Computed values

formula  symmetry  method  remark  energy of mixing ΔE$_{mix}$ (reference states: Ta$_{3}$W$_{2}$Mo and Nb$_{3}$W$_{2}$Mo, both in space group P4/mmm) [meV per atom]
Mo$_{2}$W$_{4}$Nb$_{3}$Ta$_{3}$  I4/mmm  BLYP  doubtful: it includes the strain energy of another functional's geometry  0.704